HSE06 ΔSCF on r²SCAN geometries predicts that the Hf-vacancy pair (Hf_Zr–Va_O) in monoclinic ZrO2 (charge 0, on the O site with 4 Zr at 2.15 to 2.27 Å, atom: Zr with 6 O at 2.05 to 2.26 Å, 2.2 Å from the defect) (remark: such values missed their lab check, which had only other elements) has a core-level Zr 3d binding-energy shift (relative to the perfect crystal) of -1.09 eV.
PBEsol ΔSCF on r²SCAN geometries gives the Sc-Zr pair (Sc_Al–Zr_Al) in w-AlN (charge +1, atom: Zr with 4 N at 2.03 to 2.06 Å, part of the defect) (remark: such values missed their lab check, which had only other elements) a core-level Zr 3d binding-energy shift (relative to Zr on Al's site at charge +1) of -0.08 eV.
HSE06 ΔSCF predicts that a Zr atom (bonded to 7 O at 1.98 to 2.39 Å; 2.9 Å from the defect's centre; 0.9 Å into the amorphous ZrO2 from the interface) at an O vacancy (charge +1; spin moment 1 μB; 2.8 Å into the amorphous ZrO2 from the interface) in a stack of a-ZrO2/a-SiO2 stack (remark: atoms' shifts narrowly missed their lab check; one small model of the interface; the mean of any spin-split line; includes a wider rearrangement of the stack; atoms move off their sites) has a core-level Zr 3d binding-energy shift (relative to the same atom without the defect) of -1.12 eV.
HSE06 ΔSCF predicts that a Zr atom (bonded to 6 O at 2.03 to 2.63 Å; 4.4 Å from the defect's centre; 6.0 Å into the amorphous Hf0.5Zr0.5O2 from the interface) at interstitial H (charge +1; 4.6 Å into the amorphous Hf0.5Zr0.5O2 from the interface) in a stack of a-Hf0.5Zr0.5O2/a-SiO2 stack (remark: atoms' shifts narrowly missed their lab check; one small model of the interface) has a core-level Zr 3d binding-energy shift (relative to the mean line inside the amorphous Hf0.5Zr0.5O2 without the defect) of 0.47 eV.
r²SCAN ΔSCF predicts that the Ti-Zr pair (Ti_Hf–Zr_Hf) in monoclinic HfO2 (charge 0, atom: Zr with 7 O at 2.05 to 2.26 Å, part of the defect) (remark: such values missed their lab check, which had only other elements) has a core-level Zr 3d binding-energy shift (relative to Zr on Hf's site at charge 0) of 0.06 eV, an initial-state part of the Zr 3d shift (relative to Zr on Hf's site at charge 0) of 0.09 eV and a final-state (screening) part of the Zr 3d shift (relative to Zr on Hf's site at charge 0) of -0.03 eV.
HSE06 ΔSCF on r²SCAN geometries predicts that the La-Sc pair (La_Zr–Sc_Hf) in HfZrO4 (Pc, no. 7) (polar orthorhombic phase, Hf and Zr in alternate (001) planes, charge 0, atom: Zr with 8 O at 2.00 to 2.47 Å, 3.7 Å from the defect) (remark: such values missed their lab check, which had only other elements) has a core-level Zr 3d binding-energy shift (relative to the perfect crystal) of 0.20 eV.
HSE06 ΔSCF predicts that a Zr atom (bonded to 4 O at 1.94 to 2.01 Å; 2.4 Å from the defect's centre; 1.1 Å into the amorphous ZrO2 from the interface) at an O vacancy (charge +2; 1.1 Å into the amorphous Al2O3 from the interface) in a stack of a-ZrO2/a-Al2O3 stack (remark: atoms' shifts narrowly missed their lab check; one small model of the interface) has a core-level Zr 3d binding-energy shift (relative to the same atom without the defect) of 0.62 eV.
r²SCAN ΔSCF gives the Al-Zr pair (Al_Y–Zr_Y) in cubic Y2O3 (charge +1, on the Y site with 6 O at 2.28 Å and the Y site with 6 O at 2.25 to 2.33 Å, atom: Zr with 6 O at 2.02 to 2.21 Å, part of the defect) (remark: such values missed their lab check, which had only other elements) a core-level Zr 3d binding-energy shift (relative to Zr on Y's site at charge +1) of -0.43 eV, an initial-state part of the Zr 3d shift (relative to Zr on Y's site at charge +1) of -0.48 eV and a final-state (screening) part of the Zr 3d shift (relative to Zr on Y's site at charge +1) of 0.05 eV.
HSE06 ΔSCF gives a Zr atom (bonded to 5 O at 1.98 to 2.20 Å; 8.6 Å from the defect's centre; 0.7 Å into the amorphous SiO2 from the SiO2/ZrO2 interface nearest the channel's upper face) at interstitial H (charge +1; 0.9 Å into the Si from the Si/SiO2 interface at the channel's upper face) in a stack of ZrO2/SiO2 on Si(001) (remark: atoms' shifts narrowly missed their lab check; one small model of the interface; a final state kept from drawing electrons into an empty level; without the defect, a final state kept from drawing electrons into an empty level) a core-level Zr 3d binding-energy shift (relative to the same atom without the defect) of 0.08 eV.